formula; system; functional; length of the longest of 5 scissile Mg–C bonds in the TS geometry [angstrom]; lower limit of the transition-state imaginary frequency [cm^-1]
H-covered GaP(001)-2×2; "reaction Mg(C5H5)2(g) + H* → MgC5H5* + C5H6(g) (exchange with a surface group; the molecule's C atom bonds to the surface group's H atom, and the rest of the molecule stays on the surface) at a surface P atom, one H per dimer, 1.18 nm² cell"; r2SCAN+rVV10; 3.27; 661